{"compound": "dissociation of adsorbed CH3CH(CH3)NCHCH3 into adsorbed CH3CH(CH3)NCCH3 and H on the Ni/Si-terminated NiSi(111) surface", "method": "rev-vdW-DF2", "remark": "this method missed its lab check", "intrinsic activation energy of the surface step, from the adsorbed reactant [eV]": 0.59, "apparent activation barrier, referenced to the gas-phase reactant [eV]": -1.60}
{"compound": "dissociation of adsorbed CH3CH2CH2 into adsorbed CH3CH2CH and H on the N/Ti-terminated TiN(100) surface", "method": "optB88-vdW//rev-vdW-DF2", "remark": "the same calculation in rev-vdW-DF2 missed its lab check", "intrinsic activation energy of the surface step, from the adsorbed reactant [eV]": 1.99}
{"compound": "the reaction W(OH)Cl4* → WCl4* + OH* on W(110)", "method": "rev-vdW-DF2", "remark": "this method missed its lab check", "intrinsic activation energy of the surface step, from the adsorbed reactant [eV]": 0.15}
{"compound": "the reaction COOH* → CO2* + H* on Mo/N-terminated β-Mo2N(001)", "method": "optB88-vdW//rev-vdW-DF2", "remark": "the same calculation in rev-vdW-DF2 missed its lab check", "intrinsic activation energy of the surface step, from the adsorbed reactant [eV]": 0.89}
{"compound": "SiN(a) → N(a) + Si(a) dissociation step on the Mo(110) facet", "method": "RPBE//rev-vdW-DF2", "intrinsic activation energy of the surface step, from the adsorbed reactant [eV]": 0.27}
{"compound": "N2H4* → NH2NH* + H* on Ru(0001) precovered with 11.8 O/nm²", "system": "lateral cell area: 1.02 nm²", "method": "r2SCAN+rVV10//rev-vdW-DF2", "remark": "the same calculation in rev-vdW-DF2 missed its lab check on clean surfaces' barriers", "intrinsic activation energy of the surface step, from the adsorbed reactant [eV]": 1.62, "reverse activation energy relative to the separately adsorbed products [eV]": 1.68, "change in transition-state energy from the clean surface, with both energies relative to the gas [eV]": 0.94}
{"compound": "Si3H8* → SiH3SiHSiH3* + H* on Si-terminated C54-TiSi2(111) (8.8 preadsorbed Si/nm²)", "system": "lateral cell area: 1.36 nm²", "method": "RPBE//rev-vdW-DF2", "remark": "the reactant is unbound in this method, so this means little", "intrinsic activation energy of the surface step, from the adsorbed reactant [eV]": 0.90}
{"compound": "the reaction CH3NC(CH2)NCH3* → CH3NCNCH3* + CH2* on Si-terminated CoSi2(111) precovered with 16.1 Si per nm²", "system": "1.12 nm² cell", "method": "optB88-vdW//rev-vdW-DF2", "remark": "the same calculation in rev-vdW-DF2 missed its lab check on clean surfaces' barriers; the barrier may be too high, as the path starts above the reactants' lowest state; the surface itself rearranges", "intrinsic activation energy of the surface step, from the adsorbed reactant [eV]": 1.89, "reverse activation energy relative to the separately adsorbed products [eV]": 0.78}
{"compound": "reaction Al(CH3)2(Cp)* → Al(CH3)(Cp)* + CH3* on Al-terminated θ-CuAl2(001)", "method": "r2SCAN+rVV10//rev-vdW-DF2", "remark": "the same calculation in rev-vdW-DF2 missed its lab check", "intrinsic activation energy of the surface step, from the adsorbed reactant [eV]": 0.21, "apparent activation barrier, referenced to the gas-phase reactant [eV]": -1.01}
{"compound": "the reaction AlHCl* → AlH* + Cl* on Al-terminated RuAl(100)", "method": "RPBE//rev-vdW-DF2", "intrinsic activation energy of the surface step, from the adsorbed reactant [eV]": 0.48}
{"compound": "dissociation of adsorbed CH3OH into adsorbed CH3 and OH on the Si-terminated NiSi2(111) surface", "method": "optB88-vdW//rev-vdW-DF2", "remark": "the same calculation in rev-vdW-DF2 missed its lab check", "intrinsic activation energy of the surface step, from the adsorbed reactant [eV]": 0.80, "apparent activation barrier, referenced to the gas-phase reactant [eV]": 0.31}
{"compound": "the reaction SiH2SiH2* → 2 SiH2* on Si-terminated PtSi(011) (axes b < a < c)", "method": "optB88-vdW//rev-vdW-DF2", "remark": "the same calculation in rev-vdW-DF2 missed its lab check", "intrinsic activation energy of the surface step, from the adsorbed reactant [eV]": 1.15}
{"compound": "AlH2(Me-amd)* → AlH2* + Me-amd* on CoAl(110) (Al/Co termination)", "system": "Me-amd: N,N'-dimethylacetamidinate", "method": "optB88-vdW//rev-vdW-DF2", "remark": "the same calculation in rev-vdW-DF2 missed its lab check; the path may rise further; a much lower path may exist; only an estimate, as no saddle converged", "intrinsic activation energy of the surface step, from the adsorbed reactant [eV]": 1.25, "apparent activation barrier, referenced to the gas-phase reactant [eV]": -2.33}
{"compound": "CHCHCHCC* → CHCHCH* + C2* on Ni-terminated δ-Ni2Si(100) (b < a < c)", "method": "rev-vdW-DF2", "remark": "this method missed its lab check", "intrinsic activation energy of the surface step, from the adsorbed reactant [eV]": 1.33}
{"compound": "SiH(a) → H(a) + Si(a) dissociation step on the Rh(111) facet", "method": "optB88-vdW//rev-vdW-DF2", "remark": "the same calculation in rev-vdW-DF2 missed its lab check; the saddle is mainly another motion than the bond's breaking", "intrinsic activation energy of the surface step, from the adsorbed reactant [eV]": 0.58}
{"compound": "dissociation of adsorbed AlHI2 into adsorbed AlHI and I on Cu(111)", "method": "r2SCAN+rVV10//rev-vdW-DF2", "remark": "the same calculation in rev-vdW-DF2 missed its lab check", "intrinsic activation energy of the surface step, from the adsorbed reactant [eV]": 0.06, "apparent activation barrier, referenced to the gas-phase reactant [eV]": -2.69}